DFT results

[PBEsol] In3VO4 (space group Imm2): hole effective mass mh* harmonically averaged over directions = 0.360 m0
[GFN1-xTB (tight binding)] TiSi4C5 (space group I-4m2): hole effective mass mh* harmonically averaged over directions = 1.095 m0, G_Hill = 92.61 GPa, polycrystalline Young's modulus (Hill) = 238.7 GPa, elastic tensor component C11 = 373.0 GPa, elastic tensor component C12 = 72.27 GPa
[TPSS] Sr2AsBr (space group R-3m): hole effective mass mh* harmonically averaged over directions = 0.613 m0
[HSE06] Pb3Sn2S3Se2 (space group R3m) (remark: doubtful): hole effective mass mh* harmonically averaged over directions = 0.095 m0
[PBEsol+U] Ba2HfMnO6 (space group Fm-3m) (remark: not the ground state; doubtful): hole effective mass mh* harmonically averaged over directions = 1.184 m0
[LDA] ordered Hf0.5Zr0.5Si0.5Ge0.5O4 (space group I-4m2): hole effective mass mh* harmonically averaged over directions = 2.460 m0
[r²SCAN+D3(BJ)] Ca4ClF3At4 (space group I-42m) (remark: doubtful): hole effective mass mh* harmonically averaged over directions = 0.766 m0
[r2SCAN] InAlO2 (space group Pna21): hole effective mass mh* harmonically averaged over directions = 0.407 m0
[PBEsol] Bi2InTe2Se2Cl (space group Cm): hole effective mass mh* harmonically averaged over directions = 0.312 m0, G_Hill = 11.50 GPa, polycrystalline Young's modulus (Hill) = 29.64 GPa, maximum zone-centre phonon frequency ω_max of the modelled cell = 181.7 1/cm, Poisson's ratio (Hill) = 0.288, longitudinal acoustic velocity (polycrystalline average) = 2.323 km s⁻¹
[BLYP] Ba3BeN2O (space group P4/mmm) (remark: doubtful): hole effective mass mh* harmonically averaged over directions = 0.751 m0
[SOGGA11] manganese rhenium gallium silicide MnReGa2Si2 (space group Imma): hole effective mass mh* harmonically averaged over directions = 1.083 m0, E_mix (ref. ReGaSi and MnGaSi, both P4/nmm) = 11.93 meV/atom
[LDA] LaBiO2Te (space group I4mm): hole effective mass mh* harmonically averaged over directions = 0.572 m0
[PBEsol] ordered Pb2SnSe0.5Te2.5 (space group P3m1) (remark: doubtful: the gap is so narrow that the bands may be inverted): hole effective mass mh* harmonically averaged over directions = 0.073 m0
[LDA] vanadium rhodium germanide VRhGe (space group F-43m) (remark: doubtful: the gap is so narrow that the bands may be inverted): hole effective mass mh* harmonically averaged over directions = 0.424 m0
[v2-sregTM] tin silicide SnSi5 (space group I-4m2): hole effective mass mh* harmonically averaged over directions = 0.195 m0
[r²SCAN+SOC] K2HfF4Br2 (space group C2/m) (remark: doubtful): hole effective mass mh* harmonically averaged over directions = 9.280 m0
[LDA] ordered Cs0.5Rb0.5LiSe (space group P4mm): hole effective mass mh* harmonically averaged over directions = 0.826 m0
[MS1] ordered AlSb0.625As0.375 (space group R3): hole effective mass mh* harmonically averaged over directions = 0.130 m0, E_mix (ref. AlAs and AlSb, both Pa-3) = 30.14 meV/atom
[LDA] ordered ZrS2Br1.5Cl0.5 (space group P1): hole effective mass mh* harmonically averaged over directions = 1.321 m0
[r2SCAN] scandium aluminum nitride Sc4Al3N7 (space group R3m): hole effective mass mh* harmonically averaged over directions = 0.462 m0
[vdW-DF3-opt2] ordered Li0.5Na0.5NbS3 (space group Pmm2) (remark: doubtful: the gap is so narrow that the bands may be inverted): hole effective mass mh* harmonically averaged over directions = 1.252 m0
[r2SCAN] AlGa3CO4 (space group Cc): hole effective mass mh* harmonically averaged over directions = 1.089 m0, maximum zone-centre phonon frequency ω_max of the modelled cell = 844.0 1/cm, E_mix (ref. Al4CO4 and Ga4CO4, both Cmc21) = 4.291 meV/atom
[WC] cesium lithium cadmium selenide CsLiCdSe2 (space group I-4m2): hole effective mass mh* harmonically averaged over directions = 0.480 m0
[OFR2] MgLi2SiTe4 (space group I-42m) (remark: doubtful): hole effective mass mh* harmonically averaged over directions = 1.024 m0